Computed values

clean CuO(111) surface, reaction Cu* + 2 HCl(g) + PMe3(g) → Cu vacancy holding 2 H + CuCl2(PMe3)(g) at a top Cu atom (originally bonded to 3 O), 1.39 nm² surface cell
functional: r2SCAN+rVV10
remark: not checked against measurements; another spin state is close in energy; r2SCAN+rVV10 distorts this crystal's cell
overall reaction energy per removed atom: -2.18 eV

amorphous In-Ga-Zn oxide (In:Ga:Zn = 10:1:1), O atom (bonded to 3 In and 1 Zn; 2.77 Å from the defect) at an O vacancy with one H 3.1 Å away (charge -1; as H on metal; the missing O was bonded to 4 In; the metals nearest to the vacant site are In at 1.7 Å, In at 1.9 Å, In at 2.2 Å, In at 3.1 Å and In at 3.7 Å)
functional: HSE06 on r2SCAN geometries
remark: such values missed their lab check; a learned potential made the glass; it may ionize in a larger cell; metals trap two of the electrons, and in HSE06 such forms are almost never as stable as charge +1
C_Q(¹⁷O): -2.59 MHz

Ce:HfO2 in the antipolar Pbca phase, 12.5 cation% Ce, lattice-matched to the polar phase's (111) plane under +2% biaxial strain, own minimum-energy orientation, cation disorder from a single Hf28Ce4O64 SQS
functional: r2SCAN+rVV10
average volume per cation: 34.80 Å^3
mean in-plane stress (tensile positive): 8.2 GPa

Na on Mo's site in amorphous Mo2C, mean over sites
functional: DFT (r2SCAN)
remark: not checked against measurements; a learned potential made the glass; only 1 site gave a value; sites were chosen for an easy hop of the host's atom
binding energy with an adjacent molybdenum vacancy, positive when binding is favorable: 0.34 eV
migration barrier into a neighboring Mo vacancy: 0.16 eV
vacancy-hop activation energy relative to Mo self-diffusion (migration barrier difference minus binding energy): -0.93 eV

clean Cu(100) surface, O atom (in C5MoO5; bonded to C; one of 5 alike) of reacted Mo(CO)6 (split into C5MoO5 (on Cu) and CO (on Cu)), adsorbed at a surface density of 0.99 × 10¹⁴ per cm²
functional: PBEsol ΔSCF on r2SCAN+rVV10 geometries
remark: not checked against measurements; other products may be lower
O 1s XPS chemical shift (work function of the adsorbate-free surface added) from O bound to C in gas-phase molybdenum hexacarbonyl: -2.97 eV

gaseous Al(EtCp)Me2, name: (ethylcyclopentadienyl)dimethylaluminium
functional: binary-encounter-Bethe (BEB) theory on G0W0 levels//ωB97X-D3(BJ)
remark: not checked against measurements
total ionization cross section at an incident electron energy of 70 eV: 27.7 Å²
total ionization cross section at an incident electron energy of 100 eV: 26.6 Å²
total ionization cross section at an incident electron energy of 200 eV: 20.6 Å²
total ionization cross section at an incident electron energy of 500 eV: 11.9 Å²
total ionization cross section at an incident electron energy of 1000 eV: 7.13 Å²

2H-MoSe2 [P63/mmc], Mn on Mo's site
functional: hybrid DFT (HSE06)
remark: a charge may not be stable; this method missed its lab check
q_min (lowest stable charge state): -3 e

diamond cubic silicon, complex of the C interstitial and S at a substitutional site, charge +1, Cs symmetry, local vibrational mode: the 2nd highest of 2
functional: DFT (r2SCAN)
isotopic shift of the harmonic frequency on replacing the defect's ³²S with ³⁴S: -2.2 cm⁻¹
Δω_harm (¹²C→¹³C at defect C): -24.5 cm⁻¹
²⁸Si→³⁰Si isotope shift of the harmonic frequency for one Si atom 1.89 Å from the defect's C: -2.3 cm⁻¹

the reaction Ru(Me-amd)2(CO)2* → Ru(CH3NC(CH3)NCH2)(Me-amd)(CO)2* + H* on Al-terminated RuAl(100) precovered with 4.3 C2H5 per nm², 1.61 nm² cell, Me-amd: N,N'-dimethylacetamidinate
functional: harmonic transition-state theory on r2SCAN+rVV10//rev-vdW-DF2
remark: the same calculation in rev-vdW-DF2 missed its lab check on clean surfaces' barriers; may be too fast, as any rise to the separated fragments isn't counted
log10 kf(200 °C) in s⁻¹: -4.5
log10 kf(300 °C) in s⁻¹: -2.1
log10 kf(400 °C) in s⁻¹: -0.4
common logarithm of the reaction probability per surface collision from the gas phase at 300 °C, layer blocking not included: -12.8

reaction ZrBr4(g) + 13/3 [Al(CH3)2Cl]2(g) → ZrAl3(s) + 13/3 Al(CH3)Cl2(g) + 4/3 AlBr3(g) + 13 CH3(g)
functional: RPBE//rev-vdW-DF2
remark: this method missed its lab check, putting depositions too far uphill
reaction energy without zero-point or thermal corrections: 26.28 eV
reaction free energy at 200 °C with each gas at 1 bar: 15.51 eV
reaction free energy at 300 °C with each gas at 1 bar: 13.57 eV
reaction free energy at 400 °C with each gas at 1 bar: 11.66 eV

Ir(100) surface carrying 10.2 adsorbed oxygen atoms per nm², with no termination before adsorption, reaction H2O(g) → O(surface) + H2(g), 1.18 nm² surface cell
functional: r2SCAN+rVV10
remark: this method missed its lab check; a rebuilt layer, which a real surface needn't reach
mean differential reaction energy over the range from zero to this coverage: 0.58 eV

amorphous oxide of Ga and Zn in the atomic ratio 1:2, O atom (neighbours Ga at 1.86 Å (which has 4 O), Ga at 1.90 Å (5 O), Zn at 1.96 Å (4 O); 3.1 Å from the defect) at an O vacancy holding two H (charge 0; as two H on metals; the missing O was bonded to 4 Zn; nearest metals Zn at 1.6 Å, Zn at 1.8 Å, Zn at 2.3 Å, Zn at 2.6 Å and Zn at 3.4 Å)
functional: DFT (r2SCAN)
remark: not checked against measurements; a learned potential made the glass; with the core hole its sign may differ
initial-state contribution to the O 1s binding energy shift from the average over O atoms in the defect-free film: -0.54 eV
ΔEB(O 1s, initial state) with respect to the same site in the defect-free cell: -0.56 eV